Computed values

At the transition-state theory on HSE06-D3(BJ)//r2SCAN+rVV10 level, the reaction O-H* + Mo(NtBu)2(NMe2)2 → O-Mo(NtBu)2(NMe2)* + HNMe2 (Mo(NtBu)2(NMe2)2 = bis(tert-butylimido)bis(dimethylamido)molybdenum) at a full inhibitor layer of butylphosphonic acid (bound by BuPO3H2 + OH* → PC4H10O3* + H2O; 3.4 per nm²) on amorphous SiO2 with 4.1 OH per nm² (1.45 nm² cell, gas at 10 Pa) (remark: not checked against measurements; from a constrained structure, not a true saddle; one patch of a glass that a learned potential made; the slab has a lower form; with estimated vibrations) shows a log10[k(250 °C)/s⁻¹] for the adsorbed precursor state reacting of -43.4.
According to transition-state theory on optB88-vdW//r2SCAN+rVV10, the reaction [C2H3O2]* + Hf(MeCp)2Me(OMe) → Me* + [C2H3O2]Hf(MeCp)2(OMe)* (Hf(MeCp)2Me(OMe) = methoxo(methyl)bis(methylcyclopentadienyl)hafnium) at a full inhibitor layer of acetic acid (bound by AcOH → C2H3O2* + ½ H2; 7.4 per nm²), less one molecule per cell, on clean W(110) (1.48 nm² cell, gas at 10 Pa) (remark: not checked against measurements; from a constrained structure, not a true saddle; with estimated vibrations) has a log10[k(250 °C)/s⁻¹] for the adsorbed precursor state reacting of -36.6.
According to transition-state theory on optB88-vdW//r2SCAN+rVV10, the reaction Ru(tmm)(CO)3 → Ru(tmm)(CO)2* + CO (Ru(tmm)(CO)3 = tricarbonyl(trimethylenemethane)ruthenium) at a full inhibitor layer of acetylacetone (enol) (bound by Hacac + NH2* → C5H7O2* + NH3; 3.4 per nm²), less one molecule per cell, on amorphous Si3N4 film surface with NH2 and NH site densities of 4.3 and 4.3 nm⁻², respectively (1.16 nm² cell, gas at 10 Pa) (remark: not checked against measurements; from a constrained structure, not a true saddle; its edge-sharing tetrahedra may be unusually reactive; one patch of a glass that a learned potential made; the slab has a lower form; with estimated vibrations) has a log10[k(250 °C)/s⁻¹] for the adsorbed precursor state reacting of -3.9.
At the transition-state theory on optB88-vdW//r2SCAN+rVV10 level, the reaction Hf(OiPr)4 → Hf(OiPr)3* + OiPr* (Hf(OiPr)4 = tetraisopropoxohafnium) at a full inhibitor layer of butanethiol (bound by BuSH → C4H9S* + ½ H2; 5.7 per nm²), less one molecule per cell, on bare Ru(0001) (1.57 nm² cell, gas at 10 Pa) (remark: not checked against measurements; from a constrained structure, not a true saddle; with estimated vibrations) shows a log10[k(250 °C)/s⁻¹] for the adsorbed precursor state reacting of -28.1.
At the transition-state theory on optB88-vdW//r2SCAN+rVV10 level, the reaction MoO2Cl2 → MoO2Cl2* (between the inhibitors) at a full inhibitor layer of ethanol (bound by EtOH → C2H5O* + ½ H2; 5.9 per nm²) on clean Mo(110) (1.54 nm² cell, gas at 10 Pa) (remark: not checked against measurements; from a constrained structure, not a true saddle; the adsorbed precursor is ionized, so this holds only at about one per cell; the inhibitors move aside, over an unknown barrier; the top may be a constrained point on the way into the layer; with estimated vibrations) shows a log10[k(400 °C)/s⁻¹] for the adsorbed precursor state reacting of 9.0.
At the transition-state theory on HSE06-D3(BJ)//r2SCAN+rVV10 level, the reaction O-H* + MoF6 → O-MoF5* + HF at a full inhibitor layer of ethanol (bound by EtOH + OH* → C2H5O* + H2O; 5.4 per nm²), less one molecule per cell, on amorphous Al2O3 surface bearing 7.2 OH groups per nm² (1.11 nm² cell, gas at 10 Pa) (remark: not checked against measurements; one patch of a glass that a learned potential made; the slab has a lower form; with estimated vibrations) shows a log10[k(400 °C)/s⁻¹] for the adsorbed precursor state reacting of 2.9.
According to transition-state theory on optB88-vdW//r2SCAN+rVV10, the reaction HBpin → B(pin)* + H* (HBpin = pinacolborane) on pristine TiN(100) (1.16 nm² cell, gas at 10 Pa) (remark: r2SCAN+rVV10 missed its lab check on sticking probabilities; with estimated vibrations) has a log10[k(250 °C)/s⁻¹] for the adsorbed precursor state reacting of 1.9.
According to transition-state theory on optB88-vdW//r2SCAN+rVV10, the reaction MoCl5 → MoCl4* + Cl* at a full inhibitor layer of aniline (bound by aniline → C6H6N* + H*; 1.7 per nm²), less one molecule per cell, on bare amorphous HfO2 (1.19 nm² cell, gas at 10 Pa) (remark: not checked against measurements; its electronic state is in doubt; one patch of a glass that a learned potential made; the reference layer relaxed to a lower form; with estimated vibrations) has a log10[k(400 °C)/s⁻¹] for the adsorbed precursor state reacting of 9.1.
At the transition-state theory on rev-vdW-DF2//r2SCAN+rVV10 level, the reaction [CH3S]* + Ru(EtCp)2 → EtCp* + [CH3S]Ru(EtCp)* (Ru(EtCp)2 = bis(ethylcyclopentadienyl)ruthenium) at a full inhibitor layer of methanethiol (bound by MeSH → CH3S* + ½ H2; 6.1 per nm²) on clean Cu(111) (1.48 nm² cell, gas at 10 Pa) (remark: not checked against measurements; a lower path may exist; from a constrained structure, not a true saddle; with estimated vibrations) shows a log10[k(250 °C)/s⁻¹] for the adsorbed precursor state reacting of -4.7.
According to transition-state theory on optB88-vdW//r2SCAN+rVV10, the reaction EtOH → OEt* + H* (by O-H scission; EtOH = ethanol) on amorphous Ta2O5 with 4.7 OH per nm² (1.27 nm² cell, gas at 10 Pa) (remark: r2SCAN+rVV10 missed its lab check on sticking probabilities; a lower path may exist; one patch of a glass that a learned potential made; the slab has a lower form; with estimated vibrations) has a log10[k(250 °C)/s⁻¹] for the adsorbed precursor state reacting of 6.4.